the gas-phase dissociative ionization e⁻ + Te(iPr)F → TeF⁺ + iPr + 2 e⁻ was studied in PBE0-D3(BJ)//ωB97X-D3(BJ) (remark: not checked against measurements), where its thermodynamic energy threshold E_thr at 0 K equals 11.26 eV.
Within transition-state theory with Eckart tunneling on PBE0-D3(BJ)//ωB97X-D3(BJ), the gas-phase ligand-exchange reaction SiF4 + BH3 → SiHF3 + BH2F (remark: not checked against measurements) is found to have a log10 of the high-pressure-limit rate constant (cm³ molecule⁻¹ s⁻¹) at 100 °C of -19.9, a log10 of the high-pressure-limit rate constant (cm³ molecule⁻¹ s⁻¹) at 200 °C of -18.3, a log10 of the high-pressure-limit rate constant (cm³ molecule⁻¹ s⁻¹) at 300 °C of -17.3 and a log10 of the high-pressure-limit rate constant (cm³ molecule⁻¹ s⁻¹) at 400 °C of -16.6.
Within DFT-HSE06, a C-on-N substitution complexed with an O-site vacancy in sinoite (disilicon dinitride oxide) (charge 0, spin 1/2, about C1 symmetry, nucleus: Si with 3 N at 1.74 to 1.76 Å, 3.9 Å from the atom with the most spin) (remark: the isotropic part lacks core polarization) is found to have a ²⁹Si A-tensor principal component of least magnitude of -30.2 MHz, a ²⁹Si hyperfine parameter A_2 (principal values ordered by magnitude) of -30.4 MHz and a silicon-29 hyperfine interaction along the principal axis of strongest coupling of -38.3 MHz.
a free-standing Hf0.5Zr0.5O2 slab (parent phase: polar orthorhombic Pca21, orientation: (101), cation layers: 12) (polar along c, Hf and Zr ordered in alternate layers, positive face carrying 1 extra OH⁻ and negative face 1 extra H⁺ per 37 Å²) was studied in r2SCAN+rVV10 (remark: not checked against measurements; sensitive to the arrangement of H; the k-mesh can miss a band edge), where its ionisation energy of the positively polarised face equals 6.27 eV, its IP on the negative side of the polarization equals 5.84 eV, its EA of the positively polarized surface equals 2.15 eV, its EA of the negatively polarized surface equals 1.73 eV and its calculated band gap (counting any surface states) equals 4.11 eV.
Al(CH3)Cp adsorbed on Al/Rh-terminated RhAl(110) was studied in rev-vdW-DF2, where its shortest adsorbate-to-substrate Al–Rh bond distance equals 2.52 Å, its shortest adsorbate-surface Al-Al bond length equals 2.59 Å, its shortest adsorbate-to-substrate C–Rh bond distance equals 2.26 Å, its shortest adsorbate-to-substrate C–Al bond distance equals 2.26 Å, its longest aluminum-carbon bond length in the adsorbate equals 2.29 Å and its longest C-C bond length in the adsorbate equals 1.51 Å.
Within r2SCAN+rVV10, the reaction C4H9S* + H2O → BuSH + OH* at a full inhibitor layer of butanethiol (bound by BuSH + OH* → C4H9S* + H2O; 5.6 per nm²) on native copper oxide modeled as Cu2O(100) with 5.6 bridging OH nm⁻² (1.43 nm² of surface per supercell) is found to have a QTAIM charge of the reacting S atom at the transition state of -0.32 e, a QTAIM charge of the reacting O atom at the transition state of -1.16 e and a QTAIM charge of the reacting H atom at the transition state of 0.32 e.
Within RPBE + dilute-defect thermodynamics with r2SCAN vibrations, a Si-site vacancy in Ru2Si (space group Pnma) (remark: the same calculation in r2SCAN missed its lab check on diffusion in compounds) is found to have a log10 c_eq (per lattice site) at 400 °C, stoichiometric composition of -17.8, a log10 c_eq (per lattice site) at 400 °C, Ru-rich by 0.2 at.% of -14.9 and a log10 c_eq (per lattice site) at 400 °C, Si-rich by 0.2 at.% of -20.8.
A Sb-on-In substitution in indium(III) phosphide (charge state +1, 1 unpaired electron, free-carrier scattering neglected, defect concentration 1 × 10²⁰ cm⁻³) was studied in PBEsol (partly with r2SCAN force constants) + T-matrix and Boltzmann transport (remark: the same calculation in r2SCAN missed its lab check on dopants that give free carriers; the defect's scattering is probably a little low; leaves out scattering by the defect's spin or reorientation; from a small supercell, whose images affect the defect strongly), where its mean phonon scattering rate at 0.5 THz due solely to defect-induced IFC changes equals 0.21 ns⁻¹, its mean phonon scattering rate at 1 THz due solely to defect-induced IFC changes equals 6.8 ns⁻¹, its mean phonon scattering rate at 1.5 THz due solely to defect-induced IFC changes equals 72 ns⁻¹, its mean phonon scattering rate at 2 THz due solely to defect-induced IFC changes equals 31 ns⁻¹ and its mean phonon scattering rate at 3 THz due solely to defect-induced IFC changes equals 4.1 ns⁻¹.
Within LAK on r2SCAN geometries, an O atom (bonded to 3 In and 1 Zn; 2.51 Å from the defect) at interstitial H (charge -1; as H on metal; nearest metals Zn at 1.6 Å, In at 2.1 Å, In at 2.9 Å, In at 3.0 Å and In at 3.1 Å) in a-In–Ga–Zn–O with cation ratio In:Ga:Zn = 4:2:3 (remark: such values missed their lab check; a learned potential made the glass; usually not the lowest form at this charge) is found to have a ¹⁷O C_Q of -3.42 MHz.
Within HSE06 on r2SCAN geometries, an O atom (bonded to 4 Ga; 3.21 Å from the defect) at interstitial H (charge +1; as a hydroxyl; nearest metals Ga at 2.4 Å, Zn at 2.5 Å, Zn at 2.5 Å, Ga at 2.7 Å and Ga at 2.8 Å) in amorphous Ga-Zn oxide (Ga:Zn = 2:1) (remark: such values missed their lab check; a learned potential made the glass) is found to have a ¹⁷O C_Q of 3.54 MHz.
Within B2GP-PLYP-D3(BJ)//ωB97X-D3(BJ), the gas-phase dissociation AlMe2(dmae) → AlMe2 + dmae (dmae: 2-dimethylaminoethoxo) (remark: not checked against measurements) is found to have a bond dissociation energy at 0 K of 5.98 eV.
Within DFT-PBEsol, the band of the antisymmetric Si-H stretch of SiH3 bonded to Si (one mode per cell) at the reacting site after the step Si2H6(g) → Si2H5* + H* (at the two atoms of one dimer (bare Si and bare C)) on (2×1) reconstruction of clean Si(001) (computational cell 2.4 nm² in area) (remark: not checked against measurements; the product may have lower forms; rough, from few k-points) is found to have a total in-plane IR intensity per cell (both components added) of 10 km/mol.